Calculated properties

| compound | symmetry | case | theory | net magnetization [μ_B/atom] |
|---|---|---|---|---|
| barium iridium nickel oxide (Ba2IrNiO6) | Fm-3m, no. 225 | - | vdW-DF | 0.50 |
| barium vanadium oxide (BaVO3) | P21/m, no. 11 | lattice fixed to that of SrVO3 | DFT (PBEsol) | 0.20 |